First-principles data

Q: What does r2SCAN give for Sc2ON (space group I41/amd)?
A: The magnetic moment per atom is 0.0 μB per atom.

Q: What does r²SCAN+rVV10 give for EuOI (space group P4/nmm) (remark: the magnetic order is undecided)?
A: The magnetic moment per atom is 2.0 μB per atom.

Task: estimate the r²SCANh result for Cd5(BO3)3F (space group Cm).
Answer: magnetic moment per atom 0.0 μB per atom

Q: What does r²SCAN+rVV10 give for thallium lead selenide (Tl4PbSe4) (space group P21/c)?
A: The magnetic moment per atom is 0.0 μB per atom.

Q: What does PBE give for potassium scandium oxide (KScO2) (space group R-3m)?
A: The magnetic moment per atom is 0.0 μB per atom.

Q: What does r2SCAN give for ThIr2Ge2 (space group P4/nmm)?
A: The magnetic moment per atom is 0.0 μB per atom.

Task: estimate the r²SCAN+rVV10 result for titanium vanadium iodide (TiVI6) (space group Fdd2).
Answer: magnetic moment per atom 0.4 μB per atom

Q: What does HSE06 give for Ba2BiI (space group R-3m)?
A: The magnetic moment per atom is 0.0 μB per atom.

Task: estimate the r2SCAN result for ScMn2Co3 intermetallic (space group R3m).
Answer: magnetic moment per atom 1.9 μB per atom

Task: estimate the r²SCAN+rVV10 result for CsHgScF6 (space group Pmmm).
Answer: magnetic moment per atom 0.0 μB per atom

Q: What does r²SCAN+rVV10 give for P2O5 (space group Pmn21)?
A: The magnetic moment per atom is 0.0 μB per atom.

Q: What does r2SCAN give for ReGa4 (space group Im-3m)?
A: The magnetic moment per atom is 0.0 μB per atom.

Task: estimate the PBE result for iron cobalt phosphide (FeCo2P) (space group I-4).
Answer: magnetic moment per atom 0.9 μB per atom

Task: estimate the r2SCAN result for copper chromium oxide (CuCr3O8) (space group C2/m).
Answer: magnetic moment per atom 0.0 μB per atom

Task: estimate the PBE result for CrSbO4 (space group I41md).
Answer: magnetic moment per atom 0.0 μB per atom

Task: estimate the r²SCAN+U result for strontium iron ruthenium oxide (Sr2FeRuO6) (space group C2/m).
Answer: magnetic moment per atom 0.0 μB per atom

Task: estimate the r2SCAN result for barium lead germanide (Ba5PbGe2) (space group I4/mcm).
Answer: magnetic moment per atom 0.0 μB per atom

Q: What does PBE give for neodymium nickel silicide (NdNi2Si2) (space group I4/mmm) (remark: 4f moments left out)?
A: The magnetic moment per atom is 0.0 μB per atom.

Q: What does PBE give for lanthanum lead iodide (La4Pb2I) (space group I-42d)?
A: The magnetic moment per atom is 0.0 μB per atom.

Task: estimate the r2SCAN result for samarium iron palladium oxide (Sm4Fe3PdO12) (space group P-1) (remark: 4f moments left out).
Answer: magnetic moment per atom 0.1 μB per atom

Q: What does r²SCAN+U give for lithium manganese fluoride (LiMnF4) (space group R3) (remark: the magnetic order is undecided)?
A: The magnetic moment per atom is 0.0 μB per atom.

Task: estimate the r2SCAN result for Ca3AuN (space group Pm-3m).
Answer: magnetic moment per atom 0.0 μB per atom

Task: estimate the r²SCAN+rVV10 result for potassium bismuth iron oxide (KBiFe2O5) (space group Pbcn).
Answer: magnetic moment per atom 0.0 μB per atom

Task: estimate the r²SCANh result for HgHf(BO3)2 (space group P1).
Answer: magnetic moment per atom 0.0 μB per atom